DFT results

BeCdSi2P4 [I-4], (110) surface, ending in P over BeSi, from the bulk band edges; r²SCAN; ionization potential 5.85 eV